PtRu (R-3m, rhombohedral), +1% biaxial strain in the (0001) plane, other dimensions held
functional: DFT-PBEsol
frequency of the lowest Γ-point optical mode (negative values denote imaginary frequencies): 119.1 cm^-1

ordered AlP0.5As0.25Sb0.25 (Pmm2, orthorhombic)
functional: DFT (LDA)
frequency of the lowest Γ-point optical mode (negative values denote imaginary frequencies): 71.96 cm^-1